Calculated properties

In2Ga2Sb3P [#160], uniaxial strain ε = +4.5% along [11-20] | r2SCAN+D4 | volume: 29.9 Å³ per atom
hexagonal Mg2Ni | r2SCAN+rVV10 | density of states within about 0.4 eV of the Fermi level: 0.471 states/eV per atom
KNi2In9 [#191], ε_biax = +1% in the (11-20) plane | PET-OMat-S (machine-learned potential) | energy relative to the unstrained cell: 0.900 meV/atom | mean in-plane stress, positive in tension: 0.561 GPa
Pt2ZnAg [P4/mmm] | PBEsol | lowest optical phonon at the zone centre (negative if imaginary): 95.64 cm⁻¹
In2GaAlO6 [#146] | PBEsol | mean electron effective mass: 0.22 electron masses
Ba2LaSbO6 [#12] | r2SCAN | energy relative to the R-3 structure: -0.02 meV/atom
Zr4CoCu [#97], same cell size and shape as Zr4CoAu | PBE | density of states within about 0.2 eV of the Fermi level: 1.278 states/eV per atom
zinc germanium nitride [#160], same cell size and shape as ZnSiN2 | LDA | calculated band gap: 0.00 eV [experimental value: unstrained ZnGeN2 (Pna21): band gap = 3.3 eV (approximate value)]
nickeline (nickel arsenide) [#194], at 5 GPa | PBEsol | lattice constant a: 3.564 Å | lattice constant c: 4.898 Å | density: 8.233 g/cm³ | mean distance to the nearest neighbour: 2.395 Å | shortest distance from Ni to its first shell of neighbours: 2.395 Å | longest distance from Ni to its first shell of neighbours: 2.449 Å [experimental value: NiAs (niccolite, P63/mmc) at ambient pressure: a = 3.618, c = 5.034 Å (298 K, X-ray diffraction), density = 7.57 g/cm³ (273 K)]
WMoN [#109], uniaxial strain ε = +2% along [110] | PBE | density of states within about 0.2 eV of the Fermi level: 0.603 states/eV per atom | energy relative to the unstrained cell: 5.710 meV/atom | uniaxial stress, positive in tension: 7.595 GPa
InGaNAs [#156], ε_biax = +0.8% in the (0001) plane | PBEsol | density of states within about 0.2 eV of the Fermi level: 0.323 states/eV per atom | mean Fermi velocity: 4.304 10⁵ m/s | mean in-plane stress, positive in tension: 0.683 GPa
HfSi4C5 [#160] | GFN1-xTB (tight binding) (remark: doubtful) | hole mass (harmonic mean over directions): 2.045 m_e
HfGe2Si3N8 [C2] | PBE0@PBE | calculated smallest direct gap: 4.188 eV
TiSi2O6 [#5] | r2SCAN | density: 2.574 g/cm³ | mean distance to the nearest neighbour: 1.640 Å | lattice constant a: 9.327 Å | lattice constant b: 4.911 Å | lattice constant c: 5.637 Å | β of the conventional cell: 91.09 °
Mg4SSe2Te [Pmm2] | PW91 | mean electron effective mass: 0.21 electron masses
Sr2TiMnSe6 [#225] | PBE (remark: doubtful: it includes the strain energy of another functional's geometry) | formation energy: -1.12 eV per atom